With DFT-r2SCAN, we obtain for the (010) surface of BaAu2PbO4 (C2/m) (5.7 Å film) (remark: doubtful: it includes the strain energy of another functional's geometry) a γ_surf of 0.47 J/m2.
With DFT-PBEsol, we obtain for the (001) surface of WAl12 (Im-3) (7.5 Å film) a γ_surf of 1.31 J/m2.
With PBE0@PBE, we obtain for an ultrathin sheet of rhombohedral Sb2Se2Te (R-3m) (2 layers thick) a computed direct gap Eg,dir of 1.234 eV.
With HSE06@PBE, we obtain for the (11-20) rhombohedral ordered InGa0.5Al0.5O3 surface (R-3) (10.5 Å thick film) a computed direct gap Eg,dir of 3.008 eV.
Calculations on monoclinic ordered W0.5Mo0.5S1.25Se0.75 (Cm) with r²SCAN+D3(BJ) yield a mean interlayer d-spacing of 6.306 angstrom.
Calculations on the (1 1 0) B1 hafnium monocarbide surface (14.5 Å thick film) with DFT-PBE yield a density of states within about 0.2 eV of the Fermi energy of 0.304 states/eV per atom.
With DFT-PBEsol, we obtain for As on the Bi site (AsBi) in a sheet of BiSbSe3 (sublattice concentration 1/7) a unit cell dimension a of 4.036 angstrom, a distance between the outermost atomic planes of 6.931 angstrom, a mean distance between the dopant and its 6 nearest neighbours of 2.789 angstrom and a ΔA_atom/A_atom of -0.965 %.
Calculations on FeB-type hafnium monosilicide with DFT-PBEsol yield a density of states within about 0.2 eV of the Fermi energy of 0.217 states/eV per atom.